DFT results

m-HfO<sub>2</sub>, V<sub>O</sub>, charge -1, spin 1/2, on the O site with 4 Hf at a mean 2.20 Å, about C1 symmetry, nucleus: O with 3 Hf at 2.04 to 2.12 Å, 5.14 Å from the atom with the most spin by r²SCAN on HSE06 geometries (remark: in a test radical the isotropic part was over 25% off the all-electron value) => Fermi contact hyperfine coupling a<sub>iso</sub> of ¹⁷O -7.74 MHz, axial component of the ¹⁷O hyperfine tensor, (A∥ − A<sub>iso</sub>)/2 -0.69 MHz
cubic Y<sub>2</sub>O<sub>3</sub> [No. 206], O<sub>i</sub>, ground-state structure at each charge state q by HSE06 (remark: not checked against measurements) => lowest principal value of the force dipole tensor at defect charge q = 0 (positive when it dilates the crystal) 2.1 eV, intermediate eigenvalue of the elastic dipole tensor in charge state 0 (positive for lattice expansion) 7.9 eV, highest principal component of the elastic dipole tensor, P<sub>max</sub> (charge state 0, positive for expansion of the host) 11.7 eV
dissociative attachment process e + RuBr<sub>2</sub>(CO)<sub>2</sub> → Br + RuBr(CO)<sub>2</sub>⁻ in the gas phase by ωB97M-V//ωB97X-D3(BJ) (remark: not checked against measurements) => thermodynamic threshold (T = 0 K) -0.24 eV
one Sb atom on a suspended graphene membrane with two adjacent carbon atoms missing, at its adsorption site by r²SCAN+rVV10 => Bader effective charge of Sb, positive for electron loss 1.28 e, m<sub>Hirshfeld</sub>(Sb) 0.01 μ_B, net spin magnetization 1 μ_B, d<sub>min</sub>(Sb–C) 2.18 Å
zinc-blende GeSi, Pt<sub>Si</sub> by r²SCAN (remark: the spin is unsure) => unpaired electron count at charge +1 1, unpaired electron count at charge 0 0.0, unpaired electron count at charge -1 1, on-site magnetic moment of Pt in the +1 charge state, integrated over the PAW sphere 0.22 μ_B, on-site magnetic moment of Pt in the -1 charge state, integrated over the PAW sphere 0.23 μ_B
reaction in which H<sub>2</sub>O<sub>2</sub> oxidizes the Ge–Si bond of Ge(OSiH<sub>3</sub>)<sub>2</sub>(SiH<sub>3</sub>)-SiH<sub>3</sub>, a molecular model of SiGe underneath its native oxide, in water, with 3 extra water molecules treated explicitly, 1 mol L⁻¹ etchant, oxidation via a multistep mechanism by ωB97M-V/SMD//B3LYP-D4 (remark: this method missed its lab check; ωB97M-V's barriers for Ge and SiGe are far above those from measured etch rates) => activation free energy at 25 °C (largest rise from the reactants or any earlier minimum) 95.4 kJ mol⁻¹, lg(k/s⁻¹) per bond from Eyring theory at 25 °C and c(etchant) = 1 mol/L -3.9, dilute-limit log k at 25 °C (k = second-order Eyring rate constant per bond in M⁻¹ s⁻¹) -3.9
amorphous InGaZnO4, O atom (bonded to 3 In and 1 Zn at 2.08 to 2.24 Å), defect-free, quenched sample 1 by r²SCAN with semicore states (remark: such values missed their lab check; a learned potential made the glass) => ¹⁷O quadrupole coupling C_Q (eQV_zz/h) -1.92 MHz
periclase (MgO), N<sub>O</sub> by r²SCAN with HSE06 band edges (remark: the host's gap may be too narrow; this method missed its lab check) => donor level (1+/0) above E<sub>v</sub> 1.25 eV, donor level (1+/0) below E<sub>c</sub> 5.29 eV, acceptor level (0/1-) above E<sub>v</sub> 2.62 eV, acceptor level (0/1-) below E<sub>c</sub> 3.91 eV
gaseous In(OAc)3, name: tris(acetato)indium by binary-encounter-Bethe (BEB) theory on Hartree-Fock orbitals with an ωB97M-V threshold (remark: not checked against measurements) => maximum total EI cross section 23.3 Å², electron energy at which the ionization cross section peaks 94 eV
h-BN [No. 194], Cr<sub>i</sub> by r²SCAN+rVV10 (remark: a lower state may be missing) => on-site magnetic moment of Cr in the -1 charge state, integrated over the PAW sphere 2.58 μ_B
free pair of neutral neon and vanadium atoms, spin-polarized (unrestricted), lowest state found by scalar-relativistic r²SCAN => ⟨S^2⟩ at 1.5 Å separation 8.75, ⟨S^2⟩ at 1.6 Å separation 8.75, ⟨S^2⟩ at 1.8 Å separation 8.75, ⟨S^2⟩ at 2 Å separation 8.75, ⟨S^2⟩ at 2.2 Å separation 8.75, ⟨S^2⟩ at 2.4 Å separation 8.75
H-covered Si(001)-2×1, with one C atom just under the site, reaction H(g) + H* → H2(g) (abstraction by a radical) at a surface Si atom, 2.36 nm² cell by ωB97M-V//r²SCAN+rVV10 (remark: r2SCAN+rVV10 missed its lab check on barriers; no saddle was found) => overall reaction barrier, maximum energy rise from any state to a subsequent state, including product desorption 0.07 eV
an isolated pair of neutral P and Bi atoms, lowest electronic state found, head-on collision, by centre-of-mass energy by scalar-relativistic PBE0 (remark: not checked against measurements) => r<sub>min</sub> at 300 eV 0.852 Å, r<sub>min</sub> at 1000 eV 0.608 Å, r<sub>min</sub> at 3000 eV 0.4222 Å
Br-terminated Si(111) with one Br per top-layer Si atom, etch step (*Si)3SiBr + Br(g) → (*Si)2SiBr2 + *Si• (Br• breaking the Si-Si back bond), 1.15 nm² slab cell by r²SCAN+rVV10 (remark: its electronic state is in doubt; the saddle covers only part of the step) => ΔZPE of activation from the adsorbed state -0.05 eV
adsorbate-free Mo(110), C atom (bonded to 3 H and Si; one of 3 alike) of intact adsorbed SiMe3(OEt), coverage 0.89 × 10¹⁴ cm⁻² by PBEsol ΔSCF on r²SCAN+rVV10 geometries (remark: its lab check passed, but had no case like this; the hole is probably overscreened in this small cell; a charge-transfer final state, so the main line may lie higher) => C 1s BE (vs. E<sub>F</sub>, one-point calibration to experiment) 285.33 eV
the gas-phase dissociative electron attachment e⁻ + PHCl → PCl + H⁻ by ωB97M-V//ωB97X-D3(BJ) (remark: not checked against measurements) => thermodynamic threshold (T = 0 K) 2.32 eV
fluorine substituting for oxygen in amorphous indium gallium zinc oxide (In:Ga:Zn = 2:1:2), O site with Ga–O = 1.90 Å and Zn–O = 2.05, 2.05, 2.05 Å before defect formation, E<sub>F</sub> = E<sub>CBM</sub>, chemical potentials from ½F<sub>2</sub> and ½O<sub>2</sub> by DD-PBE0 (remark: a learned potential made the glass; not checked against measurements; one site in one model) => E<sub>form</sub>, charge state +1 -0.69 eV
oxygen vacancy in TiN(001)/m-HfO<sub>2</sub>(010)/TiN(001) stack (+7.5 O/nm²), mixed Hf/Ti site (2 Hf, 1 Ti), 2.1 Å from the electrode's outermost plane at interface 2, 9.4×10¹³ cm⁻² by r²SCAN (remark: one site in one model) => number of electrons transferred from the defect to the electrode (Bader) 0.98, min. Ti-Hf dist. across vacancy 3.59 Å
a-TiO<sub>2</sub> with a surface OH coverage of 4.1 per nm², reaction C5H7O2* + H2O → Hacac + OH* at a full inhibitor layer of acetylacetone (enol) (bound by Hacac + OH* → C5H7O2* + H2O; 2.0 per nm²), in-plane cell area 1.46 nm² by rev-vdW-DF2//r²SCAN+rVV10 (remark: r2SCAN+rVV10 missed its lab check on layers' densities and losses; one patch of a glass that a learned potential made) => energy barrier with respect to the adsorbed state 0.70 eV, ΔE‡ relative to the separated reactants 0.06 eV, final-state energy with products adsorbed, relative to reactants at infinite separation -0.01 eV, reaction energy including product desorption, relative to the separated reactants 0.66 eV, by-product desorption energy 0.67 eV
coherent epitaxial Ag film on Mg(0001) by r²SCAN+rVV10 (remark: this method missed its lab check on wetting) => ΔE<sub>f</sub> (ML 1) per atom vs. unstrained bulk metal, negative for wetting 0.24 eV, energy change per atom on transferring metal from its unstrained bulk to monolayer 2 0.14 eV, energy change per atom on transferring metal from its unstrained bulk to monolayer 3 0.12 eV, Δγ = (E<sub>ML</sub>/sub − E<sub>sub</sub> − N E<sub>bulk</sub>)/A 0.44 J/m2, average energy per atom to desorb the whole first monolayer as free atoms 2.93 eV, E<sub>buried</sub> − E<sub>overlayer</sub> per film atom, for the first monolayer under the top substrate layer -0.30 eV
one Co atom on a free-standing pristine HfS<sub>2</sub> monolayer with the octahedral 1T structure by r²SCAN+rVV10 (remark: not checked against measurements) => penetration barrier through the sheet from the landing site 2.42 eV
first transition state in the aqueous cleavage of the Si-O bond of Si(OSiH3)F2-OSiH3 (a cluster model of SiO2) by F⁻ with NH4⁺, 3 further explicit waters, etchant at 1 mol/L, its parts already together, associative path; at this point: Si-F forms by B3LYP-D4/C-PCM => length of the Si–O bond to the leaving group 1.611 Å, magnitude of the imaginary frequency ν‡ 167 cm⁻¹, interatomic distance r(Si-F) for the developing bond 2.297 Å, forming bond–leaving group bond angle 82 deg
ZrIrSn [P-62c], r2SCAN structure by HSE06 + Boltzmann transport with a constant mean free path (remark: the same calculation in r2SCAN missed its lab check; so anisotropic that a polycrystal's value can lie far from the mean) => ordinary low-field Hall coefficient R<sub>H</sub> for B ∥ a at 295 K (negative for electrons) -9.56 ×10⁻¹⁰ m³/C, weak-field ordinary Hall constant at 295 K for a c-axis field (positive if hole-like) -27.1 ×10⁻¹⁰ m³/C, ordinary R<sub>H</sub> at 295 K (low-field limit, directional average, negative if electron-like) -15.4 ×10⁻¹⁰ m³/C
amorphous SiO2, reaction Si-O + HBr → Si-Br + H-O of one molecule with one Si-O bond, at one 1.6 Å bond picked as typical, with the attacked Si bonded to 4 O, and the leaving O to 2 Si at an angle of 165° to the bond by rev-vdW-DF2 on r²SCAN+rVV10 geometries (remark: barely checked against measurements; a learned potential made the glass; probably about 0.2 eV too low, to judge by coupled cluster on molecules; the attacked bond doesn't fully break) => E<sub>TS</sub> (vs. free gas + empty glass) 1.80 eV, E<sub>act</sub> with respect to the molecule's most favorable state next to the bond 2.21 eV